Calculated properties

Formula  Space group  Case  Method  Remark  Result
pseudomorphic Rh film on Zn(0001)  -  2 monolayers  r2SCAN+rVV10  -  work function, φ 5.48 eV; nearest-neighbour distance between first-layer atoms and substrate Zn atoms 2.64 Å; Bader partial charge per atom in the first layer -0.12 e; absolute Hirshfeld spin moment per atom of the top layer 0.34 Bohr magnetons; d-band center of the top layer relative to the Fermi level -2.05 eV
Cu  Fm-3m  free-standing 4.95 nm thick (111) film, 24 atomic layers  RPBE on rescaled r2SCAN geometries  this method missed its lab check on elements' work functions  electron work function 4.57 eV
pseudomorphic Os film on Zn(0001)  -  1 atomic layer  r2SCAN+rVV10  -  work function, φ 5.69 eV; nearest-neighbour distance between first-layer atoms and substrate Zn atoms 2.66 Å; Bader partial charge per atom in the first layer -0.20 e; absolute Hirshfeld spin moment per atom of the top layer 0.00 Bohr magnetons; d-band center of the top layer relative to the Fermi level -1.79 eV
cubic Ag  Fm-3m, No. 225  suspended 0.47 nm diameter [111]-oriented nanowire, 7 atoms per unit cell  PBEsol on rescaled r2SCAN geometries  this method missed its lab check on elements' work functions; run without spin, though it may be magnetic  electron work function 4.59 eV
adlayer of Cp on Ru/Si-terminated CsCl-type RuSi(110)  -  lateral cell area: 0.97 nm²  rev-vdW-DF2  -  φ (coverage 1.0 nm⁻²) 4.32 eV; mean atoms-in-molecules (Bader) net charge per adsorbate at 1.0 per square nanometre -0.69 e; φ (coverage 2.1 nm⁻²) 3.91 eV; mean atoms-in-molecules (Bader) net charge per adsorbate at 2.1 per square nanometre -0.77 e; φ (coverage 3.1 nm⁻²) 4.18 eV; mean atoms-in-molecules (Bader) net charge per adsorbate at 3.1 per square nanometre -0.62 e
atomic C adlayer on Al/Ir-terminated IrAl(110)  -  lateral cell area: 1.02 nm²  rev-vdW-DF2  the surface itself rearranges; at best metastable in rev-vdW-DF2  φ (coverage 7.8 nm⁻²) 5.47 eV; mean atoms-in-molecules (Bader) net charge per adsorbate at 7.8 per square nanometre -1.15 e
an adlayer of Cp on Ni(111)  -  0.85 nm² cell  rev-vdW-DF2  at best metastable in rev-vdW-DF2; a forced packing, past saturation  φ (coverage 4.7 nm⁻²) 4.26 eV; mean atoms-in-molecules (Bader) net charge per adsorbate at 4.7 per square nanometre -0.36 e
atomic H adlayer on Al-terminated NiAl(100)  -  lateral cell area: 1.0 nm²  rev-vdW-DF2  -  φ (coverage 8.0 nm⁻²) 5.15 eV; mean atoms-in-molecules (Bader) net charge per adsorbate at 8.0 per square nanometre -0.73 e; φ (coverage 10.0 nm⁻²) 5.60 eV; mean atoms-in-molecules (Bader) net charge per adsorbate at 10.0 per square nanometre -0.70 e; φ (coverage 12.1 nm⁻²) 5.92 eV; mean atoms-in-molecules (Bader) net charge per adsorbate at 12.1 per square nanometre -0.66 e
atomic F adlayer on Al/Co-terminated CoAl(110)  -  lateral cell area: 0.91 nm²  rev-vdW-DF2  lies above a mixture of thinner and denser layers in rev-vdW-DF2  φ (coverage 6.6 nm⁻²) 5.15 eV; mean atoms-in-molecules (Bader) net charge per adsorbate at 6.6 per square nanometre -0.89 e
Cu adatom on free-standing N-doped monovacancy graphene, with the 3 atoms around the C vacancy replaced by N  -  as-landed position, N_sheet = 71 with PBC  r2SCAN+rVV10  -  Φ (atom side) 3.93 eV
hexagonal Ru  P63/mmc, No. 194  suspended 0.64 nm diameter [0001]-oriented nanowire, 10 atoms per unit cell  RPBE on rescaled r2SCAN geometries  this method missed its lab check on elements' work functions  electron work function 4.24 eV
hexagonal MoP  P-6m2, No. 187  suspended (11-20)-oriented film, 0.65 nm in thickness,, 4-atomic-layer-thick film  DFT-r2SCAN  this method missed its lab check on elements' work functions  electron work function 4.60 eV
Al3Sc  Pm-3m  free-standing 0.46 nm diameter [111] nanowire, 7 atoms per repeat, as Al5Sc2  PBEsol on rescaled r2SCAN geometries  this method missed its lab check on elements' work functions; partly reconstructed from the ideal cut  electron work function 3.56 eV
tetragonal CuAl2  I4/mcm, No. 140  suspended (110)-oriented film, 1.98 nm in thickness,, atomic layers: 19, termination: Al on Cu (both surfaces), as-cut outer layer spacing: 0.77 Å  RPBE on rescaled r2SCAN geometries  this method missed its lab check on elements' work functions  electron work function 4.21 eV
hexagonal MoSi2(10-11) slab with a layer of N adatoms on its Si-terminated surface  -  lateral cell area: 1.07 nm²  rev-vdW-DF2  the surface itself rearranges; a forced packing, past saturation  φ (coverage 15.0 nm⁻²) 5.48 eV; mean atoms-in-molecules (Bader) net charge per adsorbate at 15.0 per square nanometre -2.02 e
TiN (100) surface, bare before adsorption, with 16.8 × 10¹⁴ Cl atoms/cm² adsorbed  -  A = 0.71 nm² per surface cell  rev-vdW-DF2//r2SCAN+rVV10  a rebuilt layer, which a real surface needn't reach; the slab may be too thin  E_vac − EF 6.27 eV; work function change upon surface modification 3.08 eV
cubic CoSi  P213, No. 198  suspended 0.42 nm diameter [111]-oriented nanowire, modeled as a periodic Co5Si5 cell of 10 atoms  DFT-r2SCAN  this method missed its lab check on elements' work functions; partly reconstructed from the ideal cut; magnetic here, unlike the bulk, perhaps spuriously  electron work function 4.67 eV
initially clean Mo(110) after adsorption of 3.6 Cl atoms per nm²  -  A = 0.84 nm² per surface cell  RPBE//r2SCAN+rVV10  r2SCAN+rVV10 missed its lab check on level shifts  E_vac − EF 4.32 eV; work function change upon surface modification -0.06 eV
CH3O adlayer on the Si-terminated PtSi(011) surface (axes b < a < c)  -  lateral cell area: 1.58 nm²  rev-vdW-DF2  -  φ (coverage 0.6 nm⁻²) 4.88 eV; mean atoms-in-molecules (Bader) net charge per adsorbate at 0.6 per square nanometre -0.78 e; φ (coverage 2.5 nm⁻²) 4.45 eV; mean atoms-in-molecules (Bader) net charge per adsorbate at 2.5 per square nanometre -0.79 e; φ (coverage 3.8 nm⁻²) 4.22 eV; mean atoms-in-molecules (Bader) net charge per adsorbate at 3.8 per square nanometre -0.79 e
OH* on Co/Si-terminated CoSi2(110)  -  lateral cell area: 1.21 nm²  rev-vdW-DF2  -  φ (coverage 13.2 nm⁻²) 4.01 eV; mean atoms-in-molecules (Bader) net charge per adsorbate at 13.2 per square nanometre -0.76 e
atomic Cl adsorbed on Si-terminated IrSi(011) (axes b < a < c)  -  lateral cell area: 1.57 nm²  rev-vdW-DF2  the surface itself rearranges  φ (coverage 11.4 nm⁻²) 5.97 eV; mean atoms-in-molecules (Bader) net charge per adsorbate at 11.4 per square nanometre -0.53 e
pseudomorphic Fe film on Pt(110)  -  1 atomic layer  r2SCAN+rVV10  the slab's magnetism may be an artefact  work function, φ 3.96 eV; nearest-neighbour distance between first-layer atoms and substrate Pt atoms 2.47 Å; Bader partial charge per atom in the first layer 0.75 e; absolute Hirshfeld spin moment per atom of the top layer 3.53 Bohr magnetons; d-band center of the top layer relative to the Fermi level -2.03 eV
SiH3* on Ni/Si-terminated NiSi(111)  -  lateral cell area: 1.16 nm²  rev-vdW-DF2  -  φ (coverage 6.9 nm⁻²) 4.55 eV; mean atoms-in-molecules (Bader) net charge per adsorbate at 6.9 per square nanometre 0.00 e; φ (coverage 7.8 nm⁻²) 4.84 eV; mean atoms-in-molecules (Bader) net charge per adsorbate at 7.8 per square nanometre -0.02 e; φ (coverage 8.6 nm⁻²) 4.62 eV; mean atoms-in-molecules (Bader) net charge per adsorbate at 8.6 per square nanometre 0.00 e
RuAl (110) surface, bare before adsorption, with 4.0 × 10¹⁴ H atoms/cm² adsorbed  -  A = 1.00 nm² per surface cell  rev-vdW-DF2//r2SCAN+rVV10  r2SCAN+rVV10 missed its lab check on level shifts; r2SCAN+rVV10's magnetism here may be an artefact  E_vac − EF 4.95 eV; work function change upon surface modification 0.02 eV